Simulation summary

compound, symmetry, case, theory, remark, result, observed
YNiGe2, Cmcm, -, r2SCAN, -, shear elastic modulus 45 GPa; E 119 GPa, -
orthorhombic Tc3Co, "Pmm2, orthorhombic", -, r2SCAN, -, net magnetization 0.01 Bohr magnetons per atom, -
monoclinic Ca4CdO5, "C2/m, monoclinic", -, r2SCAN, -, K_0 122 GPa, -
rhombohedral HgNb2S4(0001) surface, "R-3m, rhombohedral", -, r²SCAN+rVV10, -, surface energy 0.21 J/m2, -
orthorhombic RaAg2GeS4(100) surface, "Ama2, orthorhombic", -, r²SCAN+rVV10, -, surface energy 0.62 J/m2, -
Th4Fe4AlSi3, P4mm, (001) surface, RPBE, "on the first side of (001), next to Th, at a higher saddle than the lowest, with the bond at 1.22 Å", N2 dissociation TS energy (RPBE) 0.33 eV, -
trigonal Sc5ZrN4(10-14) surface, "P-3m1, trigonal", -, r²SCAN+rVV10, -, WF 2.86 eV, -
monoclinic Tl2OsO5, "P21/c, monoclinic", -, HSE06, -, calculated band gap E_g 1.46 eV, -
triclinic Cu12Cd6Sn5MoTe17Se6Br, "P1, triclinic", -, r²SCAN+rVV10, the magnetic order is undecided, site magnetic moment (max.) 1.98 μ_B; saturation magnetic polarisation J_s 0.03 T; energy change from FM to the most stable non-FM ordering 0.0 meV per magnetic atom, -
orthorhombic Cs2RbAl2AsSe3, "Pnma, orthorhombic", -, HSE06, -, calculated minimum direct band gap 2.27 eV; calculated E_g (with SOC) 2.27 eV, -
monoclinic InAs3O9, "P21/c, monoclinic", -, r2SCAN, -, shear elastic modulus 13 GPa; E 32 GPa, -
tetragonal ScTi2N3(110) surface, "I4/mmm, tetragonal", -, r2SCAN, -, surface energy 1.38 J/m2, -
RbBa7Sc4Nb4O24, P-4m2, neutral O vacancy, r2SCAN, -, vacancy-induced change in total magnetic moment 0.00 μ_B, -
tetragonal KBeSb, "P4/nmm, tetragonal", -, G0W0 with spin-orbit coupling, -, calculated band gap E_g 0.72 eV, -
triclinic Hg3Cd5P16, "P1, triclinic", -, r²SCAN+rVV10, -, volume 23.1 Å³ per atom, -
rhombohedral Tl4ScIn3Se8, "R-3m, rhombohedral", -, r²SCAN+rVV10, -, density 7.20 g/cm^3; atomization energy per atom 3.53 eV atom⁻¹; total density of states (TDOS) at E_F 0.013 per eV per atom, -
rhombohedral tin monoselenide (SnSe), "R3m, rhombohedral", -, HSE06, -, calculated minimum direct band gap 0.19 eV; calculated E_g (with SOC) 0.00 eV, "SnSe (Pnma): smallest direct gap = 1.3 eV (bulk); SnSe (orthorhombic distorted rock salt): band gap = 0.9 eV (300 K, indirect)"
triclinic Zn4InAsSe4, "P1, triclinic", -, r²SCAN+rVV10, -, net magnetization 0.00 Bohr magnetons per atom, -
tetragonal Y3Pd2(100) surface, "P4/mbm, tetragonal", -, r2SCAN, -, WF 3.13 eV, -
tetragonal LaCo2B2(001) surface, "I4/mmm, tetragonal", -, r2SCAN, -, CH4 adsorption energy ΔE_ads in the molecular state from r2SCAN -0.10 eV, -
rhombohedral Pb5Hf4ZrO15, "R3c, rhombohedral", -, r2SCAN, -, shear elastic modulus 62 GPa; E 152 GPa, -
tetragonal HfPt4, "I4/m, tetragonal", -, r2SCAN, -, volume 16.1 Å³ per atom, -
hexagonal Y3SnN(10-10) surface, "P63/mmc, hexagonal", -, r2SCAN, -, surface energy 0.86 J/m2, -
orthorhombic Rh5Ge3(010) surface, "Pbam, orthorhombic", -, r2SCAN, -, surface energy 1.74 J/m2, -